First-principles data

Crystal  Space group  Case  Theory  Result
BaCoTeO5  C2/c  -  r2SCAN+U  hole effective mass at 4 degrees from the direction perpendicular to the bc plane 6.6 m0; b-axis hole effective mass 14 m0
IrSc2  Fd-3m  -  r²SCAN  mean atomic volume 19.2 Å³ per atom
AuCa4Pd3  P4/mmm  -  r²SCAN  density of states at the Fermi energy including spin-orbit interaction 0.27 per eV per atom
Ag5Sc4Sr  P4/mmm  -  r²SCAN  unscreened Drude plasma frequency ħω_p 4.18 eV; smallest principal Drude plasma energy ħω_p 2.76 eV; position of the lowest plasmon resonance 10.85 eV; −ε′/ε″ (633 nm) 0.29; percentage of solar radiation absorbed by an opaque slab 40 %; visible light transmission (VLT) through a 10 nm film 48 %
cubic B7BrCr3O13 boracite  -  -  r2SCAN+U  asymptotic Curie temperature -56 K
As4BaNi2  Fddd  -  r²SCAN  mean interband ε″ (800–2500 nm) 27
AsAu2Ba6I3  C2/m  -  r2SCAN+rVV10  formation energy from the elements -1.35 eV/atom
Br2C3O3Ru  C2/m  -  r2SCAN+rVV10  C46 0.1 GPa
YSc2ZrS4  P2/m  -  r²SCAN  K_0 112 GPa
Ba4CoI2O12  R-3m  -  r²SCAN  valence-band separation E_v1 − E_v2 within the VBM spin channel 0.01 eV
AuCsIRb  R3m  -  r2SCAN+SOC  valence-band spin splitting Δ_v 44 meV; conduction-band spin splitting 0.00 meV
Br4FeRbTl  P21  -  HSE  theoretical lowest direct bandgap 3.52 eV; theoretical E_g (with SOC) 3.38 eV
Sc5MnPt6  Immm  -  r²SCAN  mean Sc Bader volume 9.9 Å3; mean Mn Bader volume 12.0 Å3; mean Pt Bader volume 24.4 Å3
Br6KNaTh  P-31c  -  r2SCAN+rVV10  shortest Th–Br distance 2.85 angstrom; shortest Na–Br distance 2.93 angstrom; shortest K–Br distance 3.23 angstrom
YSc8  I4/mmm  -  r²SCAN  mean Y Bader volume 25.9 Å3; mean Sc Bader volume 25.1 Å3
As2HfS2Zr  Imm2  -  r²SCAN  mean interband ε″ (800–2500 nm) 9.3
SrZnTeO5  C2/c  -  r2SCAN shifted to the HSE06 gap  principal index of refraction at λ = 589 nm with vibration direction 18° from c 1.85; refractive index for 589 nm light polarised at an angle of 41° to the a-axis 1.89; n (E ∥ b, λ = 589 nm) 1.90
FeGaMnO4  Imma  -  r2SCAN+U  C11 285 GPa; C12 100 GPa; C13 151 GPa; C22 282 GPa; C23 151 GPa; C33 236 GPa
Co3CrCs2F12  R-3m  -  r2SCAN+U  saturation magnetization 0.29 T; Fermi-level spin polarization -100 %
C11H10ClCuN3O2  P-1  -  HSE  theoretical VBM–CBM gap 3.03 eV
F2O5Sb4  P21/c  -  r2SCAN+rVV10  density of states effective mass of holes 0.82 m0; effective density of states in the valence band at 300 K 1.9e+19 cm⁻³; energy separation between the two highest valence bands 0.24 eV
SbSn2Ti6  P-62m  -  r²SCAN  spectral extent of optical hyperbolicity 0.00 eV; mean interband ε″ (800–2500 nm) 40
Cu2RuZr3  P4/mmm  99Ru Mössbauer spectroscopy  r²SCAN  isomer shift at Ru nuclei with respect to a metallic Ru absorber -0.01 mm/s; Mössbauer quadrupole coupling of ruthenium -0.13 mm/s; EFG tensor eigenvalue V_zz for Ru -1.62 ×10²¹ V/m²; EFG asymmetry parameter η at the Ru site 0.00
CoLa5Pb3  P63/mcm  -  r²SCAN  theoretical VBM–CBM gap 0.00 eV
NaNi2S3  P-3m1  -  r²SCAN  energy above the convex hull 21 meV/atom; atomization energy per atom 3.87 eV/atom; ρ_calc 3.59 g/cc
FeO5PZn  Cc  -  r2SCAN+U  mean Zn Bader volume 10.8 Å3; mean Fe Bader volume 7.6 Å3; mean P Bader volume 2.9 Å3; mean O Bader volume 14.3 Å3
GePt5Sb  P4/mmm  -  r²SCAN  K_0 203 GPa
Ca3Mg2Ag6  Im-3m  -  r²SCAN  absolute value of the nuclear quadrupole coupling constant of magnesium 8.04 MHz; highest Mg NQR frequency 2.41 MHz; EFG tensor eigenvalue V_zz for Ag 7.19 ×10²¹ V/m²; EFG asymmetry parameter η at the Ag site 0.71
CeLi2Se4Tm  P2/m  -  r²SCAN  b-axis hole effective mass 17 m0
C8H16Cl2N4O2  P21  -  r2SCAN+rVV10  CBM effective mass 3.50 m0
NiO2Se  P1  -  r2SCAN+U  highest spin moment in any atom-centred sphere 1.61 Bohr magnetons
PdSe3Si  C2/m  -  r2SCAN+rVV10  electron effective mass along b 0.32 m0; m_e* (5° from c*) 0.33 m0; effective mass of electrons at an angle of 5° to the crystallographic a axis 1.5 m0